Simulation summary

| Compound | Space group | Case | Functional | Remark | Result |
|---|---|---|---|---|---|
| tetragonal SnMnTl<sub>2</sub>Se<sub>4</sub> | I-42m | - | PBEsol+U, on the structure from r2SCAN+rVV10 | - | high-frequency dielectric constant 9.96 |
| Y3ONS2 | C2/m | - | DFT (r2SCAN) | - | volume 19.4 A^3/atom |
| orthorhombic scandium vanadate (ScVO<sub>4</sub>) | Cmcm | temperature: 300, grain: 20 | hybrid DFT (HSE06) | - | lattice thermal conductivity along the c axis at 300 K (BTE, HSE06) 10.30 W/(m K) |
| orthorhombic VMnCuO<sub>4</sub> | Cmcm | - | r2SCANh | - | net magnetization 0.00 μB per atom |
| monoclinic Hg<sub>2</sub>Tl<sub>5</sub>Te<sub>5</sub> (11-1) | C2/m | - | r2SCAN+rVV10 | - | E<sub>vac</sub> − E<sub>F</sub> 4.61 eV |
| orthorhombic Hf<sub>3</sub>BN<sub>2</sub> | Immm | - | DFT (r2SCAN) | - | ξ<sub>0</sub> (clean limit, r2SCAN) 1129 nm; λ<sub>L</sub> (clean limit, r2SCAN) 44 nm; r2SCAN-calculated λ × mean-squared phonon energy 908 meV²; α²F-weighted log-average phonon energy from r2SCAN 31.6 meV; clean-limit depairing current density 4.6 MA/cm² |
| Mg2ZnS3 | Cc | - | an independent-particle absorption spectrum (r2SCAN+rVV10, shifted to G0W0's gap) | - | V-number 29.6; absorption onset (α = 1 μm⁻¹) 4.90 eV; zero-frequency birefringence at the independent-particle level 0.004; variation of the optical absorption onset with polarisation 0.02 eV; long-wavelength refractive index (IPA) 2.00; ε<sub>∞</sub> (IPA) 4.02 |
| tetragonal OsRu<sub>2</sub>V<sub>5</sub> (104) | I4/mmm | - | r2SCAN+rVV10 | - | E<sub>vac</sub> − E<sub>F</sub> 4.22 eV |
| tetragonal Cu<sub>2</sub>Ag<sub>2</sub>O<sub>3</sub> | I4<sub>1</sub>/amd | - | DFT (r2SCAN) | - | bulk modulus B 126 GPa |
| tetragonal Y<sub>5</sub>TlSe<sub>4</sub> | I4/m | - | Meep, on r2SCAN | - | extinction ratio of the wire grid at 365 nm 13.1 dB; wire-grid polarizer transmittance at 365 nm 62 % |
| monoclinic CoSc<sub>2</sub>Ge<sub>2</sub> | C2/m | - | DFT (r2SCAN) | - | shear modulus μ 69 GPa; Young's modulus (Y) 171 GPa |
| monoclinic AlNdBa<sub>2</sub>O<sub>5</sub> | P2<sub>1</sub> | - | r2SCAN+rVV10 | - | density ρ 5.89 g/cm^3; formation energy ΔE<sub>cp</sub> relative to the most competing phases 13 meV/atom |
| rhombohedral Ta<sub>4</sub>C<sub>3</sub> | R3m | - | DFT (r2SCAN) | - | bulk modulus B 299 GPa |
| CeMg2Si2-type Pd<sub>2</sub>BaAs<sub>2</sub> | - | - | DFT (r2SCAN) | - | density ρ 7.45 g/cm^3; formation energy ΔE<sub>cp</sub> relative to the most competing phases -13 meV/atom; cohesive energy 4.05 eV per atom; total density of states (TDOS) at E<sub>F</sub> 0.25 per eV per atom |
| orthorhombic rubidium hydrogen selenate (RbHSeO<sub>4</sub>) | P2<sub>1</sub>2<sub>1</sub>2<sub>1</sub> | - | hybrid DFT (HSE06) | - | theoretical E<sub>gap</sub> 6.05 eV |
| W4MoO12 | P1 | - | r2SCAN+U | - | shear modulus μ 97 GPa; Young's modulus (Y) 244 GPa |
| hexagonal GaTmO<sub>3</sub> | P6<sub>3</sub>cm | - | DFT (r2SCAN) | - | density ρ 8.04 g/cm^3; formation energy ΔE<sub>cp</sub> relative to the most competing phases 15 meV/atom |
| LaCoN3 | P21/c | - | DFT (r2SCAN) | - | maximum local magnetic moment 1.11 Bohr magnetons; magnetisation μ<sub>0M</sub> 0.00 T; energy of the lowest non-ferromagnetic order relative to the ferromagnetic state -36 meV per magnetic atom |
| MgZnGe2As4 | I-4 | bands: hse06, direction: fastest, kelvin: 300, field: 100, length: 50, height: 0.42 | ensemble Monte Carlo (on r2SCAN's valleys corrected by HSE06, with an input set by hand) | with an input chosen by hand | electron ⟨v⟩ over the first 50 nm travelled at F = 100 kV/cm 4.81 10⁷ cm/s; longitudinal electron mobility (∥ E, Monte Carlo) 6900 cm²/Vs |
| ZnIn2GeP4 | I-42m | - | r2SCAN+rVV10 | - | bulk modulus B 77 GPa |
| tetragonal GaHg<sub>2</sub>CuTe<sub>4</sub> (102) | I-42m | - | r2SCAN+rVV10 | - | surface energy per unit area 0.37 J/m² |
| calcium-ferrite-type Co<sub>2</sub>CaO<sub>4</sub> | - | - | r2SCAN+U | - | density ρ 5.64 g/cm^3; formation energy ΔE<sub>cp</sub> relative to the most competing phases 39 meV/atom |
| Mo5SiB2 | I4/mcm | - | DFT (r2SCAN) | - | net transport spin polarization along the majority-spin direction 0.00 %; min. plasma freq. over all directions 4.51 eV; ω<sub>p</sub> (maximum over directions) 4.96 eV; ρ<sub>0λ</sub> 10.4 10⁻¹⁶ Ω m²; ρλ figure of merit along the optimum axis 8.9 10⁻¹⁶ Ω m²; ρ × λ (worst-case axis) 11.4 10⁻¹⁶ Ω m² |
| rhombohedral MoHf<sub>3</sub>C<sub>4</sub> | R-3m | - | DFT (r2SCAN) | - | shear modulus μ 201 GPa; Young's modulus (Y) 484 GPa |
| tetragonal Ga<sub>2</sub>TeS<sub>2</sub> | I4<sub>1</sub>md | gap: G0W0, wavelength: 589, thickness: 500 | G₀W₀@r2SCAN | - | theoretical G0W0 band gap to which the spectrum is shifted 3.59 eV |
| orthorhombic ZnBiRbTe<sub>3</sub> | Cmcm | - | r2SCAN+rVV10 | - | bulk modulus B 23 GPa |
| tetragonal Cd<sub>3</sub>MgSe<sub>4</sub> | I-42m | - | Boltzmann equation in the hybrid HSE06 | - | HSE06 BTE fraction of phonon thermal conductivity arising from intermode tunneling at 300 K 1.47 %; HSE06 Boltzmann-transport lattice thermal conductivity anisotropy (highest/lowest direction) at 300 K 1.04; phonon thermal conductivity κ<sub>ph</sub> in the direction where it is lowest, from the Boltzmann equation with HSE06 at 300 K 5.86 W/(m K); mean frequency-normalised phonon linewidth at 300 K from HSE06 Boltzmann transport 1.50 %; directionally averaged HSE06 κ<sub>L</sub> at 300 K 6.03 W/(m K) |
| stannite-type copper zinc germanium sulfide | - | - | r2SCAN+rVV10 | - | κ<sub>L</sub> along a at 300 K (BTE, r2SCAN) 10.74 W/(m K); κ<sub>L</sub> along b at 300 K (r2SCAN, phonon BTE) 10.74 W/(m K); lattice thermal conductivity along the c axis at 300 K (BTE, r2SCAN) 9.29 W/(m K); MFP below which phonons contribute 50% of κ<sub>lat</sub> at 300 K (r²SCAN, BTE) 166.0 nm; direction-averaged phonon thermal conductivity of the isotopically pure crystal at 300 K from the Boltzmann transport equation with r2SCAN 10.40 W/(m K); four-phonon (4ph) share of scattering among the phonons responsible for heat transport at 300 K from the Peierls–Boltzmann equation in r2SCAN 15.4 % |
| rhombohedral Ga<sub>2</sub>Mg<sub>3</sub>Se<sub>6</sub> | R3 | - | r2SCAN+U | - | volume 26.5 A^3/atom |
| trigonal La<sub>4</sub>P<sub>2</sub>Cl<sub>3</sub> | P-3m1 | - | vdW-DF-cx | - | enthalpy of formation -1.99 eV per atom |
| rhombohedral TmCsS<sub>2</sub> | R-3m | - | hybrid DFT (HSE06) | 4f levels left out | theoretical E<sub>gap</sub> 3.02 eV |
| orthorhombic Al<sub>2</sub>Mo<sub>3</sub>Si<sub>4</sub> | C222 | spin-orbit: if heavy | DFT (r2SCAN) | - | α²F-weighted log-average phonon energy from r2SCAN, including any correction for SOC 29.3 meV; clean-limit λ<sub>L</sub> (r2SCAN, SOC-corrected where applicable) 96 nm; intrinsic coherence length ξ<sub>0</sub> (r²SCAN, SOC-corrected where applicable) 567 nm; product λ⟨ω²⟩ of EPC constant and mean square phonon frequency in r2SCAN, with any SOC correction 420 meV² |